Computed values

Crystal	Space group	Method	Result
C13H14BrNO3	C2	r2SCAN+rVV10	occupation n_2p per N atom 3.5; centroid of the occupied N 2p PDOS (E_VBM = 0) -4.78 eV; occupation n_4p per Br atom 5.1; centroid of the occupied Br 4p PDOS (E_VBM = 0) -1.43 eV
Mg3RhIr2Sn3	P-62m	r2SCAN	occupation n_4d per Rh atom 8.6; EF-referenced center of mass of the occupied Rh 4d partial DOS -2.72 eV; occupation n_5d per Ir atom 8.4; EF-referenced center of mass of the occupied Ir 5d partial DOS -2.36 eV; occupation n_5s per Sn atom 1.5; EF-referenced center of mass of the occupied Sn 5s partial DOS -7.95 eV
La2MoO6	P21/c	r2SCAN	occupation n_2p per O atom 4.7; centroid of the occupied O 2p PDOS (E_VBM = 0) -1.86 eV
ZnF2	P42/nmc	r2SCAN	occupation n_3d per Zn atom 10; centroid of the occupied Zn 3d PDOS (E_VBM = 0) -2.74 eV; occupation n_2p per F atom 5.8; centroid of the occupied F 2p PDOS (E_VBM = 0) -2.41 eV
C17H20N2	P21	r2SCAN+rVV10	occupation n_2p per C atom 2.9; centroid of the occupied C 2p PDOS (E_VBM = 0) -5.38 eV; occupation n_1s per H atom 0.7; centroid of the occupied H 1s PDOS (E_VBM = 0) -6.05 eV; occupation n_2p per N atom 3.3; centroid of the occupied N 2p PDOS (E_VBM = 0) -4.25 eV
Hf3CrAl3Ge2	P-62m	r2SCAN	occupation n_4s per Ge atom 1.2; EF-referenced center of mass of the occupied Ge 4s partial DOS -10.12 eV; occupation n_4p per Ge atom 3.1; EF-referenced center of mass of the occupied Ge 4p partial DOS -4.22 eV
Cu6CrO8	Pm-3	r2SCAN+U	occupation n_3d per Cu atom 9.2; centroid of the occupied Cu 3d PDOS (E_VBM = 0) -4.10 eV; occupation n_3d per Cr atom 4.0; centroid of the occupied Cr 3d PDOS (E_VBM = 0) -3.32 eV; occupation n_2p per O atom 5.0; centroid of the occupied O 2p PDOS (E_VBM = 0) -3.86 eV
BaSe2F10	C2/c	r2SCAN+rVV10	occupation n_5p per Ba atom 6.0; centroid of the occupied Ba 5p PDOS (E_VBM = 0) -9.42 eV; occupation n_4p per Se atom 1.7; centroid of the occupied Se 4p PDOS (E_VBM = 0) -5.38 eV; occupation n_2p per F atom 5.5; centroid of the occupied F 2p PDOS (E_VBM = 0) -2.79 eV
HfZrTiIn	P4/nmm	r2SCAN	occupation n_5d per Hf atom 3.0; EF-referenced center of mass of the occupied Hf 5d partial DOS -1.53 eV; occupation n_4d per Zr atom 3.2; EF-referenced center of mass of the occupied Zr 4d partial DOS -1.54 eV; occupation n_3d per Ti atom 2.8; EF-referenced center of mass of the occupied Ti 3d partial DOS -1.07 eV
Mn2VS6	C2/m	r2SCAN+rVV10	occupation n_3d per Mn atom 5.3; EF-referenced center of mass of the occupied Mn 3d partial DOS -3.46 eV; occupation n_3d per V atom 3.7; EF-referenced center of mass of the occupied V 3d partial DOS -2.55 eV; occupation n_3p per S atom 4.5; EF-referenced center of mass of the occupied S 3p partial DOS -3.23 eV
Mg4PtBi	C2/c	r2SCAN	occupation n_5d per Pt atom 9.4; EF-referenced center of mass of the occupied Pt 5d partial DOS -3.73 eV; occupation n_6s per Bi atom 1.9; EF-referenced center of mass of the occupied Bi 6s partial DOS -11.47 eV; occupation n_6p per Bi atom 4.7; EF-referenced center of mass of the occupied Bi 6p partial DOS -3.04 eV
PaS2Cl	Cmcm	r2SCAN+rVV10	occupation n_6d per Pa atom 2.6; occupation n_5f per Pa atom 1.6; centroid of the occupied Pa 5f PDOS (E_VBM = 0) -2.38 eV; occupation n_3p per S atom 4.3; centroid of the occupied S 3p PDOS (E_VBM = 0) -2.76 eV; occupation n_3p per Cl atom 5.2
LaMgCu	C2/m	r2SCAN	occupation n_5d per La atom 2.7; EF-referenced center of mass of the occupied La 5d partial DOS -1.51 eV; occupation n_4f per La atom 0.1; EF-referenced center of mass of the occupied La 4f partial DOS -1.34 eV; occupation n_3d per Cu atom 9.7; EF-referenced center of mass of the occupied Cu 3d partial DOS -3.28 eV
Cs2CaMgP2	P-4m2	r2SCAN+rVV10	occupation n_5p per Cs atom 5.9; centroid of the occupied Cs 5p PDOS (E_VBM = 0) -9.16 eV; occupation n_3p per P atom 4.9; centroid of the occupied P 3p PDOS (E_VBM = 0) -0.68 eV
YbV2O6	C2/m	r2SCAN+U	occupation n_2p per O atom 4.8; EF-referenced center of mass of the occupied O 2p partial DOS -4.69 eV
RbEuP4O12	P21/c	r2SCAN	occupation n_4p per Rb atom 6.0; centroid of the occupied Rb 4p PDOS (E_VBM = 0) -8.22 eV; occupation n_5d per Eu atom 1.1; centroid of the occupied Eu 5d PDOS (E_VBM = 0) -3.55 eV; occupation n_4f per Eu atom 6.1; centroid of the occupied Eu 4f PDOS (E_VBM = 0) -0.73 eV
Ba2ZnF6	Cmce	r2SCAN	occupation n_5p per Ba atom 5.9; centroid of the occupied Ba 5p PDOS (E_VBM = 0) -9.33 eV; occupation n_3d per Zn atom 10; centroid of the occupied Zn 3d PDOS (E_VBM = 0) -3.16 eV; occupation n_2p per F atom 5.8; centroid of the occupied F 2p PDOS (E_VBM = 0) -2.12 eV
Pd8Al2Sb	C2/m	r2SCAN	occupation n_5p per Sb atom 3.2; EF-referenced center of mass of the occupied Sb 5p partial DOS -4.48 eV
La3Ru2Si4	C2/m	r2SCAN	occupation n_5d per La atom 2.2; EF-referenced center of mass of the occupied La 5d partial DOS -2.31 eV; occupation n_4f per La atom 0.2; EF-referenced center of mass of the occupied La 4f partial DOS -1.63 eV; occupation n_4d per Ru atom 7.5; EF-referenced center of mass of the occupied Ru 4d partial DOS -2.44 eV
SrBiMn2O6	Cm	r2SCAN+U	occupation n_6s per Bi atom 1.8; EF-referenced center of mass of the occupied Bi 6s partial DOS -9.29 eV; occupation n_6p per Bi atom 1.3; EF-referenced center of mass of the occupied Bi 6p partial DOS -4.31 eV; occupation n_3d per Mn atom 4.9; EF-referenced center of mass of the occupied Mn 3d partial DOS -4.40 eV
IrS4	P21/c	r2SCAN+rVV10	occupation n_5d per Ir atom 7.6; EF-referenced center of mass of the occupied Ir 5d partial DOS -3.43 eV; occupation n_3p per S atom 4.2; EF-referenced center of mass of the occupied S 3p partial DOS -4.05 eV
LaAg6Sn6	Immm	r2SCAN	occupation n_5s per Sn atom 1.6; EF-referenced center of mass of the occupied Sn 5s partial DOS -7.33 eV; occupation n_5p per Sn atom 2.8; EF-referenced center of mass of the occupied Sn 5p partial DOS -3.19 eV
In2Se5	I4/m	r2SCAN+rVV10	occupation n_5s per In atom 1.0; centroid of the occupied In 5s PDOS (E_VBM = 0) -5.66 eV; occupation n_5p per In atom 1.6; occupation n_4p per Se atom 4.3; centroid of the occupied Se 4p PDOS (E_VBM = 0) -2.34 eV
Ca2Ni3CuSi4	P-4m2	r2SCAN	occupation n_3d per Ni atom 8.9; EF-referenced center of mass of the occupied Ni 3d partial DOS -2.29 eV; occupation n_3d per Cu atom 9.7; EF-referenced center of mass of the occupied Cu 3d partial DOS -3.80 eV; occupation n_3p per Si atom 3.3; EF-referenced center of mass of the occupied Si 3p partial DOS -3.32 eV
Y4InSnN	Cmcm	r2SCAN	occupation n_4d per Y atom 1.8; EF-referenced center of mass of the occupied Y 4d partial DOS -2.39 eV; occupation n_5s per In atom 1.2; EF-referenced center of mass of the occupied In 5s partial DOS -5.75 eV; occupation n_5p per In atom 2.7; EF-referenced center of mass of the occupied In 5p partial DOS -1.46 eV
La13Gd3O24	C2	r2SCAN	occupation n_5d per La atom 1.2; centroid of the occupied La 5d PDOS (E_VBM = 0) -1.65 eV; occupation n_4f per La atom 0.2; centroid of the occupied La 4f PDOS (E_VBM = 0) -0.78 eV; occupation n_5d per Gd atom 1.2; centroid of the occupied Gd 5d PDOS (E_VBM = 0) -1.61 eV
Ag3BiCd2O6	C2/m	r2SCAN	occupation n_4d per Ag atom 9.7; EF-referenced center of mass of the occupied Ag 4d partial DOS -2.76 eV; occupation n_6s per Bi atom 1.0; EF-referenced center of mass of the occupied Bi 6s partial DOS -9.64 eV; occupation n_6p per Bi atom 1.1; EF-referenced center of mass of the occupied Bi 6p partial DOS -4.70 eV
Cs2Co2PtSe4	Fmmm	r2SCAN+rVV10	occupation n_5p per Cs atom 6.0; centroid of the occupied Cs 5p PDOS (E_VBM = 0) -9.20 eV; occupation n_3d per Co atom 7.7; centroid of the occupied Co 3d PDOS (E_VBM = 0) -1.76 eV; occupation n_5d per Pt atom 8.8; centroid of the occupied Pt 5d PDOS (E_VBM = 0) -3.17 eV
Ba3SrPo4	Cmmm	r2SCAN+rVV10	occupation n_5p per Ba atom 6.0; centroid of the occupied Ba 5p PDOS (E_VBM = 0) -12.93 eV; occupation n_6p per Po atom 5.4; centroid of the occupied Po 6p PDOS (E_VBM = 0) -1.12 eV
lucabindiite (KAs4O6Cl)	-	r2SCAN+rVV10	occupation n_2p per O atom 4.9; centroid of the occupied O 2p PDOS (E_VBM = 0) -3.66 eV; occupation n_3p per Cl atom 5.7; centroid of the occupied Cl 3p PDOS (E_VBM = 0) -1.09 eV
C20H13NO2	P21	r2SCAN+rVV10	occupation n_2p per C atom 2.7; centroid of the occupied C 2p PDOS (E_VBM = 0) -4.89 eV; occupation n_1s per H atom 0.7; centroid of the occupied H 1s PDOS (E_VBM = 0) -5.52 eV; occupation n_2p per O atom 4.3; centroid of the occupied O 2p PDOS (E_VBM = 0) -4.51 eV
LiBaBS3	P21/c	r2SCAN	occupation n_5p per Ba atom 6.0; centroid of the occupied Ba 5p PDOS (E_VBM = 0) -12.37 eV; occupation n_2p per B atom 2.3; occupation n_3p per S atom 4.9; centroid of the occupied S 3p PDOS (E_VBM = 0) -2.19 eV